Calculated properties

Formula & Space group & System & Theory & Distance from the Er atom to its nearest neighbour, Se (charge -1) [Å] & Displacement of the Er atom from the lattice site (charge -1) [Å] \\
\hline
MgZnSe2 & P-4m2 & Er on Zn's site, an ordered alloy & DD-RSH-CAM & 2.70 & 0.26 \\